orthorhombic BaH2, substitutional scandium on the barium site, 1 out of 8; HSE06 hybrid DFT (remark: doubtful); net spin moment of the cell 1 μB
CdGeN2 (R3m); SevenNet-l3i5 (machine-learned potential); shear modulus (Hill average) 45.59 GPa; Young's modulus (Hill average) 122.1 GPa; elastic constant C11 176.4 GPa; elastic constant C12 88.44 GPa; elastic constant C13 88.30 GPa; elastic constant C33 281.4 GPa